Simulation summary

- B1 beryllium monoxide: HSE06 with spin-orbit coupling where it matters, over all directions electron effective mass m* 0.44 m_e
- Li5Ga4Al11O10N10 (Pmc2_1): r2SCAN electron effective mass m* 0.37 m_e
- potassium lithium niobium sulfide KLi2NbS4 (I-42m): r²SCAN+rVV10 electron effective mass m* 1.82 m_e
- quartz (silicon(IV) oxide) (P3_221): r²SCAN, without spin-orbit coupling, over all directions electron effective mass m* 0.50 m_e [observed: SiO2 (amorphous): electron mass = 0.5 m_e (film, tunnelling effective mass, thermally grown thin oxide, Fowler-Nordheim tunnelling)]
- lithium gallium nitride Li3Ga2N3 (P6_3mc): r²SCAN, without spin-orbit coupling, over all directions electron effective mass m* 0.25 m_e
- SbAsO5 (C2): r²SCAN+rVV10 electron effective mass m* 0.30 m_e
- wurtzite magnesium monosulfide (P6_3mc): r²SCAN, without spin-orbit coupling, over all directions electron effective mass m* 0.29 m_e
- GaAl3Ge4As4O24 (Pmm2): r²SCAN+rVV10 electron effective mass m* 0.33 m_e
- Be2Si3CN4 (P-4m2): r2SCAN electron effective mass m* 0.58 m_e
- BaSi4O9 (Ama2), carriers: electrons: HSE06 with spin-orbit coupling where it matters, over all directions electron effective mass m* 0.51 m_e
- Ga2TaSbO8 (Imm2): HSE06 with spin-orbit coupling where it matters, over all directions electron effective mass m* 0.43 m_e
- CaGaB3O7 (Cmme): HSE06 with spin-orbit coupling where it matters, over all directions electron effective mass m* 0.61 m_e
- GaTaO4 (I41md): HSE06 with spin-orbit coupling where it matters, over all directions electron effective mass m* 0.94 m_e
- cadmium perrhenate (Pa-3), carriers: electrons: HSE06 with spin-orbit coupling where it matters, over all directions electron effective mass m* 5.56 m_e
- gallium(III) phosphate (P2/c), carriers: electrons: HSE06 with spin-orbit coupling where it matters, over all directions electron effective mass m* 0.51 m_e
- MgGeTeO6 (P4_2nm): r²SCAN+rVV10 electron effective mass m* 0.34 m_e
- BaLaAlO4 (Pnma): r2SCAN electron effective mass m* 0.56 m_e
- Ge3Sb2O9 (P63/m): r²SCAN, without spin-orbit coupling, over all directions electron effective mass m* 1.16 m_e
- barium gallium oxide BaGa4O7 (P6_3/m), carriers: electrons: HSE06 with spin-orbit coupling where it matters, over all directions electron effective mass m* 0.33 m_e
- zinc beryllium oxide ZnBe2O3 (Cmc2_1): r²SCAN, without spin-orbit coupling, over all directions electron effective mass m* 0.46 m_e
- magnesium scandium gallium oxide MgScGaO4 (P2/m): HSE06 with spin-orbit coupling where it matters, over all directions electron effective mass m* 0.41 m_e
- SnGe4O(AsO4)6 (R-3): r²SCAN+rVV10 electron effective mass m* 0.47 m_e
- cadmium aluminum oxide (R-3m): HSE06 with spin-orbit coupling where it matters, over all directions electron effective mass m* 0.33 m_e
- K6Ta4O13 (P4/mmm): r2SCAN electron effective mass m* 1.30 m_e
- Sr4GeSi3O8(OH)8 (P1): HSE06 with spin-orbit coupling where it matters, over all directions electron effective mass m* 0.48 m_e
- gallium(III) arsenate (C222_1): r²SCAN+rVV10 electron effective mass m* 0.45 m_e
- lithium aluminum telluride Li5AlTe4 (Pmmn): r²SCAN, over all directions electron effective mass m* 0.65 m_e
- TlIn2(BO3)3 (P-3c1): r²SCAN+rVV10 electron effective mass m* 0.52 m_e
- magnesium zinc oxide MgZnO2 (Pna2_1): r²SCAN+rVV10 electron effective mass m* 0.32 m_e
- bismuth cadmium oxide Bi2CdO4 (I4/mmm): HSE06 with spin-orbit coupling where it matters, over all directions electron effective mass m* 0.32 m_e
- Li2SrGeS4 (I-42m): r²SCAN, without spin-orbit coupling, over all directions electron effective mass m* 0.46 m_e
- In3SbAsP (Cm), carriers: electrons: HSE06 with spin-orbit coupling where it matters, over all directions electron effective mass m* 0.04 m_e